{"compound": "single hafnium solute atom on a substitutional site 3.1 Å below the (100) surface of tungsten", "method": "r²SCAN+rVV10 on rescaled rev-vdW-DF2 geometries", "remark": "the same calculation in rev-vdW-DF2 missed its lab check on pure metals", "substitutional energy of Hf at the W site (μ_Hf and μ_W from the pure solids) [eV]": -0.20, "seg. energy (ref. like site at depth 4.6 Å, negative favors this site) [eV]": -0.39}
{"compound": "copper in place of an ruthenium atom in amorphous Ru50Ta50", "system": "site average", "method": "PBEsol on r²SCAN geometries", "remark": "not checked against measurements; a learned potential made the glass; only 2 sites gave a value", "ΔE_sub, reference: bulk Cu, bulk Ru [eV]": 0.32}